Simulation summary

DFT-PBEsol predicts that antipolar o-HfO2 (Pbca) with 18.8% Lu cation substitution compensated by 4.69% vacancies on the O sublattice (zero pressure, one Hf26Lu6O61 SQS) (remark: not checked against measurements; the polar phase is strongly distorted; a more distorted form of the stress-free polar phase is lower) has a ΔE vs. Pca2_1 of -23.6 meV per formula unit.

DFT (LDA) predicts that Mg-doped rocksalt Al0.75Sc0.25N with 6.25% cation substitution and charge-compensating vacancies on 2.08% of the nitrogen sites (zero pressure, one Al33Sc12Mg3N47 SQS) (remark: the same calculation in HSE06 missed its lab check) has a computed bandgap energy (counting any defect levels) of 0.9 eV.

transition-state theory with Eckart tunneling on r²SCAN-D4//ωB97X-D3(BJ) predicts that the addition reaction MoO2Cl2 + SiH4 → MoH(O)(SiH3O)Cl2 in the gas phase (remark: not checked against measurements; may be far slower at low pressure) has a log10 k_HPL at 100 °C (k in cm³/molecule/s) of -24.8, a log10 k_HPL at 200 °C (k in cm³/molecule/s) of -22.4, a log10 k_HPL at 300 °C (k in cm³/molecule/s) of -20.7 and a log10 k_HPL at 400 °C (k in cm³/molecule/s) of -19.6.

rev-vdW-DF2//r²SCAN+rVV10 predicts that the reaction O-H* + Ru(EtCp)2 → O-Ru(EtCp)* + EtCpH (Ru(EtCp)2 = bis(ethylcyclopentadienyl)ruthenium) at a full inhibitor layer of ethanol (bound by EtOH + OH* → C2H5O* + H2O; 5.4 per nm²), less one molecule per cell, on a-Al2O3 slab with 7.2 surface OH per nm² (lateral cell area: 1.11 nm²) (remark: not checked against measurements; one patch of a glass that a learned potential made; the slab has a lower form) has a ΔE, separated reactants → adsorbed products of 1.75 eV and a reaction energy from the separated reactants to the separated products of 2.20 eV.

r²SCAN+rVV10//rev-vdW-DF2 gives the reaction Al(N(CH3)2)2* + TiCl4* → Al(N(CH3)2)2Cl* + TiCl3* on Al-terminated γ-TiAl(110) (remark: this method puts whole depositions too far uphill; the energy of spin polarization is rev-vdW-DF2's; the slab's lower magnetic state isn't used) a reaction energy E_rxn, non-interacting separate adsorbates of 0.16 eV.

ωB97M-V/SMD//B3LYP-D4 with 12 explicit outer waters plus a DLPNO-CCSD(T) correction found without them predicts that the ligand substitution reaction [Co(NH3)5(H2O)]³⁺ + NH3 → [Co(NH3)6]³⁺ + H2O in water (remark: the same calculation in ωB97M-V/SMD missed its lab check; the method's mean absolute error on like measurements is 2.3 log units) has a log10 K_assoc at T = 25 °C of 6.4.

rev-vdW-DF2 predicts that the reaction RhCp(CO)2* + H* → Rh(CO)2* + CpH* on Al/Rh-terminated RhAl(110) (remark: this method missed its lab check; the saddle has no imaginary mode on a rigid slab; the saddle is only one stage's, and another may be higher; the barrier may be too low, as DFT didn't follow the whole path; DFT didn't follow the whole path) has an activation barrier from reactants adsorbed at infinite separation of 1.06 eV.

B2GP-PLYP-D3(BJ)//ωB97X-D3(BJ) gives the gas-phase dissociative ionization e⁻ + TiF4(OMe2) → TiF3(OMe2)⁺ + F + 2 e⁻ (remark: not checked against measurements) a 0 K thermochemical threshold energy of 12.32 eV.

ωB97M-V//r²SCAN+rVV10 gives the reaction Ga(NMe2)2* + F* + HNMe2(g) → Ga(NMe2)3* + HF(g) at a top Ga atom (originally bonded to 5 F) on five-coordinate site of GaF3(01-12) (lateral cell area of 2.01 nm²) (remark: not checked against measurements; a state may be metastable) a reaction energy for uptake of the ligand of 0.17 eV.

transition-state theory on HSE06-D3(BJ)//r²SCAN+rVV10 predicts that MoCl5 adsorbed on a full inhibitor layer of acetic acid (bound by AcOH + OH* → C2H3O2* + H2O; 3.4 per nm²), less one molecule per cell, on amorphous SiO2 with 4.1 OH per nm² (1.45 nm² cell, gas at 10 Pa) (remark: not checked against measurements; one patch of a glass that a learned potential made; the slab has a lower form; with estimated vibrations) has a log10(θ) at adsorption-desorption equilibrium for the intact molecule, 400 °C, reactions ignored of -5.5.

HSE06-D3(BJ)//r²SCAN+rVV10 gives the reaction C4H9S* + H2O → BuSH + OH* at a full inhibitor layer of butanethiol (bound by BuSH + OH* → C4H9S* + H2O; 2.7 per nm²) on a-TiO2 slab with 4.1 surface OH per nm² (lateral cell area: 1.46 nm²) (remark: r2SCAN+rVV10 missed its lab check on layers' densities and losses; one patch of a glass that a learned potential made) an activation barrier relative to the adsorbed state of 0.65 eV, a transition-state energy relative to the separated reactants of -0.08 eV, a ΔE, separated reactants → adsorbed products of -0.69 eV, a reaction energy from the separated reactants to the separated products of 0.35 eV and an energy cost of desorbing the volatile by-product of 1.04 eV.

scalar-relativistic LDA predicts that an isolated pair of neutral As and Sn atoms (lowest electronic state found, relative to the separate atoms) (remark: not checked against measurements) has an interaction potential at an internuclear distance of 0.3 Å of 9915.9 eV, an interaction potential at an internuclear distance of 0.35 Å of 6688.3 eV, an interaction potential at an internuclear distance of 0.4 Å of 4730.0 eV, an interaction potential at an internuclear distance of 0.45 Å of 3337.6 eV, an interaction potential at an internuclear distance of 0.5 Å of 2387.9 eV and an interaction potential at an internuclear distance of 0.6 Å of 1327.5 eV.